According to LC-ωPBE-D3(BJ)/SMD//B3LYP-D4, the aqueous cleavage of the Sc-N bond of ScCl2(H2O)-NHSc(OH)2(H2O) (a cluster model of ScN) by H2O2 (keeping its O-O bond) (3 further explicit waters, etchant at 1 mol/L, a path on which the metal first binds the new group) (remark: this method missed its lab check; in ωB97M-V/SMD it lies below a neighboring minimum, so is no barrier from that side; includes the metal's uptake of water; the metal may hold too few waters; forms with a further bridge, which can be much lower, were left out) has a relative Gibbs energy of TS2 (hydrogen transfer, 25 °C, separated reactants as zero) of -98.7 kJ mol⁻¹.

At the ωB97M-V/SMD//B3LYP-D4 with no outer waters level, aqueous [Hf(C6H5O3)(OH)5]²⁻ (octahedral, singlet, ligand bound by 1 phenolic O; ligand, in any protonation state: maltolate) shows a Wiberg bond order of the Hf–O bond to the ligand's phenolic group of 0.48, a minimum Hf–OH Wiberg bond order of 0.62 and a Hf–OH Wiberg bond order (highest value) of 0.69.

At the r²SCAN level, Sc on Hf's site next to interstitial H in HfZrO4 (space group Pc) (an ordered alloy, in its lowest form at each charge) (remark: not checked against measurements) shows a lowest principal elastic dipole moment at charge 0 (positive sign: defect expands the lattice) of -0.5 eV, a middle principal value of the elastic dipole tensor P_ij at q = 0 (positive = expands the crystal) of 2.4 eV and a highest principal component of the elastic dipole tensor, P_max (charge state 0, positive for expansion of the host) of 4.8 eV.

At the r²SCAN level, an In atom (bonded to 5 O; 2.96 Å from the defect) at interstitial H (charge +1; as a hydroxyl; nearest metals Zn at 2.3 Å, Zn at 2.4 Å, Zn at 2.8 Å, Zn at 2.9 Å and In at 2.9 Å) in amorphous phase of In-Ga-Zn-O with 1:3:6 cation stoichiometry (remark: not checked against measurements; a learned potential made the glass; without the cell's charged background, about 0.2 eV higher per unit of positive charge; with the core hole its sign may differ) shows an initial-state In 1s core-level binding energy shift relative to the In average in the defect-free film of 0.20 eV and an In 1s BE shift (initial state only, same atom, defective minus pristine) of 0.10 eV.

According to RPBE ΔSCF on r²SCAN+rVV10 geometries, a surface Ru atom (bonded to 9 Ru, and to I of the adsorbate; 1.2 Å below the adsorbate-free surface's top heavy atom; one of 3 alike) beside intact adsorbed SiI4 on Ru(0001), with a quarter layer of O in hcp hollows (2×2) (coverage 0.99 per nm²) (remark: its lab check passed, but had no case like this; at best metastable, as a reacted form is lower) has a Ru 3d5/2 BE (vs. E_F, one-point calibration to experiment) of 279.66 eV and a Ru 3d5/2 BE shift from the substrate signal of -0.33 eV.

According to r²SCAN molecular dynamics, the recoil ejection of AlF from the surface of fluorinated α-Al2O3(0001), with 15.3 bridging F per nm², then modified (O replaced by 2 F: 0.7 per nm²) (collective outward surface-normal recoil of 13.75 eV on AlF with its co-shared ligands, 2 Al-O, 3 Al-F and 1 F-Al substrate bonds, Al 3.50 Å below the highest atom, 1.37 nm² cell, 0 K, one trajectory, ejecta = kicked atoms and ligands that came along, less those that separated) (remark: may be off, as the trajectory didn't conserve energy well) has a force pulling the departing fragment back at t = 81.6 fs of 3.16 eV/Å, a force pulling the departing fragment back at t = 102.02 fs of 1.81 eV/Å, a force pulling the departing fragment back at t = 131.64 fs of -1.13 eV/Å, a force pulling the departing fragment back at t = 165.58 fs of 0.30 eV/Å and a force pulling the departing fragment back at t = 365.52 fs of 0.00 eV/Å.

According to rev-vdW-DF2, the reaction MoO2Cl2* + B* → MoO2Cl* + BCl* on Mo(110) precovered with 23.2 B per nm² (1.12 nm² cell) (remark: the barrier may be far too high, as the path may not begin at the reactant's lowest pose) has a Cl-B bond length in the transition state (forming bond) of 2.47 angstrom, a modulus of the imaginary harmonic frequency of the transition structure on a rigid slab of 137 cm^-1, a total net Bader charge of the adsorbed species in the TS geometry of -0.70 e and a ZPE correction to the forward barrier of -0.04 eV.

At the r²SCAN level, Co on Al's site in wurtzite AlN (space group P63mc) (net spin 4 μB at charge 0 and 3 μB at charge -1) (remark: this method missed its lab check) shows a (-/0) defect level above the top of the valence band of 1.86 eV and a (-/0) defect level below the bottom of the conduction band of 3.05 eV.